1. TlInTeO6 (space group P321): an optimally tuned hybrid (PBE-based, with a spin-orbit correction) min. direct gap minus Eg (optimally tuned hybrid DFT) 0.00 eV
2. In3ClF2 (space group R3, #146): an optimally tuned hybrid (PBE-based, with a spin-orbit correction) min. direct gap minus Eg (optimally tuned hybrid DFT) 0.21 eV